Simulation summary

Within hybrid DFT (HSE06), C14H9CuN6S [Ama2, orthorhombic] is found to have a theoretical minimum direct band gap of 1.40 eV and a theoretical band gap including spin-orbit coupling of 1.40 eV.